Calculated properties

| compound | symmetry | functional | energy of mixing ΔE_mix (reference states: Ca4BiSbO and Ca4PSbO, both in space group I4mm) [meV per atom] | hole conductivity effective mass (directional harmonic mean) [m_e] |
|---|---|---|---|---|
| Ca12BiP2Sb3O3 | Fmm2 | PBEsol | 4.930 | 0.279 |